Calculated properties

r²SCAN+rVV10 gives an inhibitor layer of phenol (bound by phenol + OH* → C6H5O* + H2O) on amorphous SiO2 surface with an OH density of 4.1 nm⁻² (1.45 nm² periodic slab, molecular surface concentration 0.7 nm⁻²) (remark: one patch of a glass that a learned potential made; the slab has a lower form; this layer may not form) a mean d_O-Si at the adsorbate-surface interface of 1.62 angstrom, an average Bader partial charge of the largest surface-bound fragment of a molecule of -0.80 e and a dipole moment change per cell with respect to the uninhibited surface (positive end outward = positive) of 0.04 e Å.